Simulation summary

Formula & Space group & Case & Method & Remark & Result \\
\hline
TiCoCu$_2$ & Pmmm & (110) face, slab thickness = 4.3 Å & DFT-PBE & doubtful & DOS within ~0.2 eV of E$_F$ 1.079 states/eV per atom; spin polarization P close to the Fermi level -38.04 %; maximum spin magnetic moment on a single atom 1.146 Bohr magnetons \\
GeSi$_5$ & P3m1 & - & PBE0@PBE & - & calculated minimum direct band gap 2.674 eV \\
brucite-type CdH$_2$O$_2$ & - & ultrathin sheet, 2-layer slab & optB88-vdW & - & effective mass of electrons 0.32 m_e \\
TaNbC$_2$ & P$\bar{6}$m2 & O incorporated on the C sublattice (next to 3 Nb and 2 Ta), 12.5% O-doped & DFT-PBE & - & DOS within ~0.4 eV of E$_F$ 0.471 states/eV per atom \\